[DFT-r2SCAN] LiTaO3 (R3c), structure type LiNbO3, tensile axis ∥ [2-1-13], other σij = 0 (remark: this method missed its lab check): ideal tensile strength (first peak of the true stress) = 13.7 GPa, ratio of the ideal strength to the Young's modulus = 0.056
[DFT-PBEsol] Si (Fd-3m), under a constant hydrostatic pressure of 8 GPa, in tension along [111], other stresses relaxed, stress and strain counted from the hydrostatic state (remark: not checked against measurements): ideal tensile strength (first peak of the true stress) = 26.8 GPa, engineering tensile strain at the peak stress = 20 %
[DFT-PBEsol] Σ5 (210)[001] symmetric tilt grain boundary in fcc Al, cutoff 450 eV, 32-site bicrystal, shortest transverse dimension 4.0 Å, GBs spaced 15 Å, strained in tension along the normal at 0 K with transverse lattice vectors frozen (remark: not checked against measurements; usually a few % past an instability): ideal tensile strength (the highest normal stress) = 11.0 GPa
[RPBE] GaAs (F-43m), uniaxial tension along [100] superimposed on a constant hydrostatic pressure of 4 GPa, other stress components relaxed, stress and strain relative to the hydrostatic state (remark: not checked against measurements): ideal tensile strength (first peak of the true stress) = 18.5 GPa, engineering tensile strain at the peak stress = 28.8 %
[DFT-PBEsol] TaN (P-6m2), WC structure, uniaxial tensile stress along [2-1-10] superimposed on a constant 4 GPa hydrostatic pressure, stress and strain measured from the pressurized state (remark: not checked against measurements): ideal tensile strength (first peak of the true stress) = 66.6 GPa, engineering tensile strain at the peak stress = 22.5 %
[DFT-PBEsol] TiN (Fm-3m), under a constant hydrostatic pressure of 8 GPa, in tension along [111], other stresses relaxed, stress and strain counted from the hydrostatic state (remark: not checked against measurements; in r2SCAN an instability sets in before the peak): ideal tensile strength (first peak of the true stress) = 119.3 GPa, engineering tensile strain at the peak stress = 42.5 %
[DFT-r2SCAN] ZrO2 (P4_2/nmc), tetragonal structure, in tension along [001], other stresses relaxed (remark: this method missed its lab check; in r2SCAN an instability sets in before the peak): ideal tensile strength (first peak of the true stress) = 18.1 GPa, ratio of the ideal strength to the Young's modulus = 0.063
[DFT-PBEsol] CoSi2 (Fm-3m), fluorite-type structure, in tension along [110], other stresses relaxed (remark: the same calculation in r2SCAN missed its lab check; in r2SCAN an instability sets in before the peak): ideal tensile strength (first peak of the true stress) = 27.4 GPa
[DFT-PBEsol] Mo (Im-3m), uniaxial tension along [111] superimposed on a constant hydrostatic pressure of 4 GPa, other stress components relaxed, stress and strain relative to the hydrostatic state (remark: not checked against measurements): ideal tensile strength (first peak of the true stress) = 33.7 GPa, engineering tensile strain at the peak stress = 22.5 %
[RPBE] Σ3 (111)[1-10] symmetric tilt grain boundary in fcc Ir, cutoff 450 eV, 12-site bicrystal, shortest transverse dimension 2.7 Å, GBs spaced 13 Å, strained in tension along the normal at 0 K with transverse lattice vectors frozen (remark: not checked against measurements; usually a few % past an instability): ideal tensile strength (the highest normal stress) = 42.3 GPa
[DFT-r2SCAN] MoSi2 (I4/mmm), C11b structure, under a constant hydrostatic pressure of 4 GPa, in tension along [100], other stresses relaxed, stress and strain counted from the hydrostatic state (remark: not checked against measurements; in r2SCAN an instability sets in before the peak): ideal tensile strength (first peak of the true stress) = 42.5 GPa, engineering tensile strain at the peak stress = 16.2 %
[RPBE] NiAl (Pm-3m), uniaxial tension along [111] superimposed on a constant hydrostatic pressure of 8 GPa, other stress components relaxed, stress and strain relative to the hydrostatic state (remark: not checked against measurements; in r2SCAN an instability sets in before the peak): ideal tensile strength (first peak of the true stress) = 25.2 GPa, engineering tensile strain at the peak stress = 25 %